Calculated properties

CuAlPI (R3m) by HSE06+D3 → net moment 0.00 μB per atom
Zr3NbN4 (Cmmm) by r2SCAN → net moment 0.00 μB per atom
NiAs-type BaO (P6_3/mmc) by HSE06 → net moment 0.00 μB per atom
Sr9Lu3ScGa2O18 (P-3) by r2SCAN → net moment 0.00 μB per atom